[LAK + Landauer transport] asymmetric 21.8° grain boundary (1 -5 3)/(1 -17 5) (Σ21) in fcc Rh (remark: the same calculation in r2SCAN missed its lab check): specific resistance = 0.327 fΩ m², mean electron reflection probability (incident from the (1 -5 3) grain) = 43.4 %, mean electron reflection probability (incident from the (1 -17 5) grain) = 43.9 %, Landauer conductance per area = 1.334 ×10¹⁵ S/m²
[r2SCAN + Landauer transport] (10-11)[1-210] STGB in hcp Os (remark: this method missed its lab check): specific resistance = 0.354 fΩ m², mean electron reflection probability = 32.1 %, Landauer conductance per area = 0.9058 ×10¹⁵ S/m²
[LAK + Landauer transport] Σ57 (774)[1-10] symmetric tilt grain boundary in bcc Nb (remark: the same calculation in r2SCAN missed its lab check): specific resistance = 0.563 fΩ m², mean electron reflection probability = 50.9 %, Landauer conductance per area = 0.9032 ×10¹⁵ S/m²
[LDA + Landauer transport] Σ3 (110) twist grain boundary in bcc V (remark: the same calculation in r2SCAN missed its lab check; its magnetic state is unsure; may not be converged): specific resistance = 0.423 fΩ m², mean electron reflection probability = 47.9 %, Landauer conductance per area = 1.133 ×10¹⁵ S/m²
[PBEsol + Landauer transport] bcc W(110)/melt-quenched W2B/bcc W(110) junction with a W2B thickness of about 10 Å, energetically most favorable of 3 small supercell samples, bottom-to-top layer order, in-plane alignment with close-packed rows parallel (remark: the same calculation in r2SCAN missed its lab check on sharp joins of pure metals; a learned potential made the glass; the film has reacted with the leads): specific resistance = 2.81 fΩ m², mean electron reflection probability = 71.5 %, Landauer conductance per area = 0.2539 ×10¹⁵ S/m²
[LAK + Landauer transport] the Al-terminated θ-CuAl2(110) / 14.7 O atoms per nm² / Al2-terminated θ-CuAl2(110) junction, listed from the bottom up, close-packed rows parallel (remark: the same calculation in r2SCAN missed its lab check on sharp joins of pure metals; an idealized interface; may not be converged; a lower structure may exist): specific resistance = 18.8 fΩ m², mean electron reflection probability = 94.3 %, Landauer conductance per area = 0.05004 ×10¹⁵ S/m²
[r2SCAN + Landauer transport] Σ9 (111)/(-1-15)[1-10] asymmetric tilt grain boundary in rock-salt TaC (remark: this method missed its lab check on pure metals' clean boundaries; may not be converged): specific resistance = 2.62 fΩ m², mean electron reflection probability (incident from the (111) grain) = 75.3 %, mean electron reflection probability (incident from the (-1-15) grain) = 72.3 %, Landauer conductance per area = 0.2820 ×10¹⁵ S/m²
[LAK + Landauer transport] interlayer of fluorine (11.5 atoms/nm²) sandwiched between two (111) surfaces of L1_2-ordered Al3Sc, listed bottom first, close-packed rows parallel across the junction, the two leads twinned (remark: the same calculation in r2SCAN missed its lab check on sharp joins of pure metals; an idealized interface; a lower structure may exist): specific resistance = 3.66 fΩ m², mean electron reflection probability = 66.4 %, Landauer conductance per area = 0.1813 ×10¹⁵ S/m²
[r2SCAN + Landauer transport] the fcc Rh(111) / 4 atomic planes of rock-salt TaN(001) / fcc Rh(111) junction, listed from the bottom up, matched at 15:10:15 surface cells, strained by up to 2.2%, each crystal's close-packed rows turned from the last one's by 4° then 4°, the two leads twinned (remark: this method missed its lab check on sharp joins of pure metals; an idealized interface; it has moments that may be an artifact): specific resistance = 5.10 fΩ m², mean electron reflection probability = 91.8 %, Landauer conductance per area = 0.1802 ×10¹⁵ S/m²
[PBEsol + spin-orbit coupling + Landauer transport] bcc W(110) / 4 atomic planes of bcc Ta(110) / fcc Cu(111) junction, layers named in order from the bottom, domain matching 7:7:9 in surface cells, strain within 3.8%, close-packed rows offset in azimuth by 0° then 6° relative to the preceding layer (remark: the same calculation in r2SCAN missed its lab check on sharp joins of pure metals; an idealized interface): specific resistance = 3.78 fΩ m², mean electron reflection probability (incident from the lower W) = 72.3 %, mean electron reflection probability (incident from the upper Cu) = 81.7 %, Landauer conductance per area = 0.2039 ×10¹⁵ S/m²
[PBEsol + spin-orbit coupling + Landauer transport] asymmetric 52.2° grain boundary (5 -11 3)/(-5 -9 7) (Σ31) in CsCl-type IrAl (remark: the same calculation in r2SCAN missed its lab check on pure metals' clean boundaries; may depend on the cell's size; a form of nearly equal energy has another resistance; may not be converged): specific resistance = 9.57 fΩ m², mean electron reflection probability (incident from the (5 -11 3) grain) = 74.7 %, mean electron reflection probability (incident from the (-5 -9 7) grain) = 74.3 %, Landauer conductance per area = 0.07790 ×10¹⁵ S/m²
[PBEsol + Landauer transport] the fcc Al(111) / about 10 Å of melt-quenched TiN / fcc Al(111) junction, the lowest in energy of 3 small samples, listed from the bottom up, close-packed rows parallel, the two leads aligned (remark: the same calculation in r2SCAN missed its lab check on sharp joins of pure metals; a learned potential made the glass; the film has reacted with the leads): specific resistance = 3.50 fΩ m², mean electron reflection probability = 83.8 %, Landauer conductance per area = 0.2396 ×10¹⁵ S/m²
[r2SCAN + Landauer transport] the Σ61 (11 1 0)[001] symmetric tilt grain boundary in bcc W (remark: this method missed its lab check; may not be converged): specific resistance = 0.470 fΩ m², mean electron reflection probability = 29.3 %, Landauer conductance per area = 0.6236 ×10¹⁵ S/m²
[r2SCAN + Landauer transport] CsCl-type NiAl(110) / C54 TiSi2(001) junction, bottom → top, 8:5 surface cells, max. strain 1.9%, θ = 24° between close-packed rows of successive crystals, axes a < b < c (remark: this method missed its lab check on sharp joins of pure metals; an idealized interface): specific resistance = 2.71 fΩ m², mean electron reflection probability (incident from the lower NiAl) = 76.0 %, mean electron reflection probability (incident from the upper TiSi2) = 55.6 %, Landauer conductance per area = 0.2428 ×10¹⁵ S/m²
[LAK + Landauer transport] CsCl-type NiAl(110)/12.1 F atoms per nm²/CsCl-type NiAl(110) junction, bottom-to-top order, close-packed directions parallel (remark: the same calculation in r2SCAN missed its lab check on sharp joins of pure metals; an idealized interface; a lower structure may exist): specific resistance = 3.26 fΩ m², mean electron reflection probability = 77.0 %, Landauer conductance per area = 0.2360 ×10¹⁵ S/m²
[PBEsol + Landauer transport] 56° asymmetrical (-1 1 -10)//(1 0 1) boundary in C11b-structured WSi2 (remark: the same calculation in r2SCAN missed its lab check on pure metals' clean boundaries; a lower structure may exist; sensitive to the cell, as the crystal has few channels): specific resistance = 12.7 fΩ m², mean electron reflection probability (incident from the (-1 1 -10) grain) = 67.8 %, mean electron reflection probability (incident from the (1 0 1) grain) = 66.2 %, Landauer conductance per area = 0.05270 ×10¹⁵ S/m²
[r2SCAN + Landauer transport] bcc Mo(110) / D022 Al3Hf(112) junction, from bottom to top, 12:3 cell coincidence, strain no more than 0.8%, close-packed rows aligned (remark: this method missed its lab check on sharp joins of pure metals; an idealized interface): specific resistance = 1.84 fΩ m², mean electron reflection probability (incident from the lower Mo) = 73.4 %, mean electron reflection probability (incident from the upper Al3Hf) = 37.9 %, Landauer conductance per area = 0.3028 ×10¹⁵ S/m²
[LAK + Landauer transport] the Σ5 (001) twist grain boundary in CsCl-type RuAl (remark: the same calculation in r2SCAN missed its lab check on pure metals' clean boundaries; a lower structure may exist): specific resistance = 3.01 fΩ m², mean electron reflection probability = 79.1 %, Landauer conductance per area = 0.2627 ×10¹⁵ S/m²
[PBEsol + Landauer transport] fcc Ir(111) / Si-terminated fluorite CoSi2(111) junction, bottom-to-top order, 13:7 surface-cell match, maximum strain 0.7%, 5° twist between close-packed rows of successive crystals (remark: the same calculation in r2SCAN missed its lab check on sharp joins of pure metals; an idealized interface): specific resistance = 1.38 fΩ m², mean electron reflection probability (incident from the lower Ir) = 76.4 %, mean electron reflection probability (incident from the upper CoSi2) = 46.5 %, Landauer conductance per area = 0.4450 ×10¹⁵ S/m²
[PBEsol + Landauer transport] the Σ85 (920)[001] symmetric tilt grain boundary in fcc Al (remark: the same calculation in r2SCAN missed its lab check): specific resistance = 0.283 fΩ m², mean electron reflection probability = 30.2 %, Landauer conductance per area = 1.067 ×10¹⁵ S/m²
[r2SCAN + Landauer transport] the fcc Ag(111) / fcc Ir(111) junction, listed from the bottom up, matched at 12:13 surface cells, strained by up to 1.3%, each crystal's close-packed rows turned from the last one's by 16° (remark: this method missed its lab check; an idealized interface): specific resistance = 0.712 fΩ m², mean electron reflection probability (incident from the lower Ag) = 25.7 %, mean electron reflection probability (incident from the upper Ir) = 65.4 %, Landauer conductance per area = 0.6395 ×10¹⁵ S/m²
[r2SCAN + Landauer transport] sigma 13 symmetric [001] tilt grain boundary on the (320) plane of face-centred cubic Ir (remark: this method missed its lab check): specific resistance = 0.336 fΩ m², mean electron reflection probability = 40.7 %, Landauer conductance per area = 1.210 ×10¹⁵ S/m²
[LAK + Landauer transport] asymmetric 65° grain boundary (5 -2 11)/(-6 -1 9) in D022 Al3Ti (remark: the same calculation in r2SCAN missed its lab check on pure metals' clean boundaries; without spin, though a magnetic state lies lower): specific resistance = 1.92 fΩ m², mean electron reflection probability (incident from the (5 -2 11) grain) = 49.9 %, mean electron reflection probability (incident from the (-6 -1 9) grain) = 51.0 %, Landauer conductance per area = 0.2631 ×10¹⁵ S/m²
[PBEsol + Landauer transport] Σ33 (441)[1-10] symmetric tilt grain boundary in bcc Mo (remark: the same calculation in r2SCAN missed its lab check): specific resistance = 0.790 fΩ m², mean electron reflection probability = 49.0 %, Landauer conductance per area = 0.6203 ×10¹⁵ S/m²